| Crystal | Symmetry | Case | Method | Remark | net magnetic moment μ [μB/atom] |
|---|---|---|---|---|---|
| O3-type sodium chromite | - | -3% axial strain in the [1-100] direction | PBE+U | not the ground state | 0.75 |
| lanthanum nickel aluminum oxide (La2NiAlO6) | #148 | - | DFT (PBE) | - | 0.10 |